{"compound": "InGaZnO₄ (amorphous)", "system": "O atom (bonded to 3 Ga; 3.00 Å from the defect) at an O vacancy holding two H (charge 0; as two H on metals; the missing O was bonded to 1 In and 2 Ga; nearest metals Ga at 2.0 Å, Ga at 2.0 Å, In at 2.4 Å, Zn at 2.9 Å and Zn at 3.0 Å)", "method": "r²SCAN", "remark": "such values missed their lab check; a learned potential made the glass", "oxygen-17 quadrupolar coupling C_Q [MHz]": 5.10, "asymmetry parameter η of the electric field gradient tensor": 0.44}